r²SCAN+rVV10 predicts that CH4 adsorbed on clean zinc-blende ZnS(110) (molecularly adsorbed at 0.82 per nm²) has a shortest nonbonded distance from adsorbate C to surface Zn of 2.92 Å and a largest change in C-H bond length on adsorption of 0.006 Å.